{"compound": "Ni adatom on a freestanding 2H-MoS2 monolayer", "method": "rev-vdW-DF2", "stable charge state at midgap Fermi level [e]": 0.00}
{"compound": "α-GeSe", "space_group": "Pnma", "system": "H on Se's site", "method": "r²SCAN+rVV10 with HSE06 band edges", "remark": "this method missed its lab check", "most positive stable charge state [e]": 1, "q_min (lowest stable charge state) [e]": -1}
{"compound": "gaseous Al(NH2)", "system": "name: amidoaluminium", "method": "ωB97X-D3(BJ)", "Al–N interatomic distance [Å]": 1.797}
{"compound": "B-doped wurtzite GaN with B on 16.7% of cation sites", "system": "(0001) film with ε_xx = ε_yy = +1% in the film plane, one Ga40B8N48 SQS supercell, all dipoles reversed together via the layered hexagonal structure", "method": "GGA-PBEsol", "remark": "the same calculation in r2SCAN+rVV10 missed its lab check; real films switch at far lower fields", "intrinsic coercive field from max. dE/dP along the path, forward switching [MV/cm]": 36.3, "ideal coercive field from the steepest point of the switching energy profile, backward [MV/cm]": 35.3}
{"compound": "clean Ge(001)-(2×1) apart from the reaction site", "system": "reaction BH* → B* + H* (decomposition of an adsorbed fragment; the group's H moves to a surface Ge atom that is bonded to its site) bridging neighbouring atoms of two dimers in one row (Ge and Ge), in-plane supercell area 2.56 nm²", "method": "r²SCAN+rVV10", "remark": "other bonds change too; the surface rearranged as it relaxed", "H-Ge bond length of the newly formed bond in the product [Å]": 1.54}
{"compound": "wurtzite-structure GaN containing 8.33 at.% calcium and 8.33 at.% hafnium relative to total cations", "system": "unstressed, one Ga40Ca4Hf4N48 SQS, uniform polarity inversion across the flat-layer hexagonal state", "method": "r²SCAN+rVV10", "remark": "this method missed its lab check; real films switch at far lower fields", "intrinsic coercive field from max. dE/dP along the path, forward switching [MV/cm]": 31.6, "ideal coercive field from the steepest point of the switching energy profile, backward [MV/cm]": 28.6}
{"compound": "first intermediate in the cleavage of the In–P bond of the InP cluster model In(OH)2(H2O)-PH2 by HF2⁻ in water", "system": "3 further explicit waters, etchant at 1 mol/L, a path on which the metal first binds the new group; at this point: with the bond whole and a new group other than water on the metal", "method": "ωB97M-V/SMD//B3LYP-D4", "bond order (Wiberg) of the In–P linkage to the departing fragment": 0.92, "IAO net charge q(In) of the central atom [e]": 1.35, "IAO atomic charge on the departing P atom [e]": -0.27, "Wiberg bond order (WBO) of the new indium–fluorine bond": 0.34}
{"compound": "sapphire (Al2O3)", "system": "Cu_i, charge +3, spin 1, about S6 symmetry, nucleus: O with 4 Al at 1.91 to 2.12 Å and 1 Cu at 1.92 Å, 1.92 Å from the atom with the most spin, mean of 6 alike", "method": "DD-PBE0 on HSE06 geometries", "a_iso(¹⁷O) [MHz]": -19.8, "¹⁷O anisotropic HFCC A_aniso (A∥ = A_iso + 2A_aniso) [MHz]": -14.7, "oxygen-17 quadrupole coupling constant (QCC) [MHz]": -3.44, "spin-up minus spin-down electron count in the atom's Voronoi cell [electrons]": 0.152}
{"compound": "gas-phase reaction SiH3(NMe2) + HF → SiH3F + HNMe2", "method": "ωB97M(2)//PBE0-D3(BJ)", "remark": "not checked against measurements", "ΔrH(298 K) [kJ mol⁻¹]": -75.9}
{"compound": "unimolecular decomposition of ClF5(g) to ClF4(g) and F(g)", "method": "ωB97M-V//ωB97X-D3(BJ)", "remark": "not checked against measurements", "ΔE_diss(0 K) [eV]": 1.77}
{"compound": "ligand-exchange equilibrium [As(OH)3] + C2H4O2 ⇌ [As(C2H3O2)(OH)2] + H2O in water", "system": "ligand, in any protonation state: acetate", "method": "ωB97M-V/C-PCM//B3LYP-D4 with no outer waters", "remark": "not checked against measurements, and ωB97M-V/SMD's mean absolute error on binding constants is 8.1 log units", "log K at 25 °C": -3.0}
{"compound": "Si2N2O", "space_group": "Cmc21", "system": "v_N, charge +2, spin 1/2, about C1 symmetry, nucleus: Si with 1 O at 1.59 Å and 2 N at 1.68 to 1.69 Å, 3.09 Å from the atom with the most spin", "method": "r²SCAN on HSE06 geometries", "remark": "this charge is never the stable one; the isotropic part lacks core polarization", "isotropic hyperfine constant a(²⁹Si) [MHz]": -158, "b(²⁹Si) (A∥ = a + 2b) [MHz]": -19.5}